First-principles data

1. reaction RuHF4* + H* → RuF4* + H2* on the Ru(0001) surface: rev-vdW-DF2 (remark: the saddle has no imaginary mode on a rigid slab) dTS(Ru-H), breaking bond 2.59 Å, length of the forming H-H bond at the TS 0.93 Å, net Bader charge on the adsorbate in the activated complex -1.17 e, ΔZPE‡ (forward) -0.02 eV
2. RuHCl3(a) → RuCl3(a) + H(a) on RuAl(110)-Al/Ru: rev-vdW-DF2 dTS(Ru-H), breaking bond 2.11 Å, abs(ν_imag) at the TS, rigid slab 389 cm^-1, net Bader charge on the adsorbate in the activated complex -1.93 e, ΔZPE‡ (forward) -0.08 eV